Calculated properties

tetragonal ordered WGe₀.₅Si₁.₅ [No. 99]
functional: DFT-r2SCAN
G: 194 GPa
Young's modulus: 451 GPa

triclinic KSrBiTeO₆ [No. 2]
functional: DFT-r2SCAN
G: 55 GPa
Young's modulus: 143 GPa

TiNbB2 [Amm2]
functional: DFT-r2SCAN
G: 199 GPa
Young's modulus: 469 GPa

La4Be5B11O27F [P1]
functional: r2SCAN+rVV10
G: 122 GPa
Young's modulus: 295 GPa

monoclinic LiSi₃As₃ [No. 12]
functional: r2SCAN+rVV10
G: 22 GPa
Young's modulus: 54 GPa

monoclinic K₂PrSbS₄ [No. 8]
functional: r2SCAN+rVV10
G: 19 GPa
Young's modulus: 49 GPa

NaBa4Y2B8O18IBr2 [P42nm]
functional: DFT-r2SCAN
G: 18 GPa
Young's modulus: 49 GPa

MgHf2CoNi2Sb2As [P3m1]
functional: DFT-r2SCAN
G: 74 GPa
Young's modulus: 186 GPa

orthorhombic GaZr₂SbO₈ [No. 71]
functional: DFT-r2SCAN
G: 99 GPa
Young's modulus: 257 GPa

orthorhombic SrAg₂SiSe₄ [No. 40]
functional: DFT-r2SCAN
G: 16 GPa
Young's modulus: 43 GPa

tetragonal GaHf₄Ge₃Te₄ [No. 111]
functional: DFT-r2SCAN
G: 33 GPa
Young's modulus: 78 GPa

tetragonal LiAlTe₂ [No. 122]
functional: r2SCAN+rVV10
G: 14 GPa
Young's modulus: 37 GPa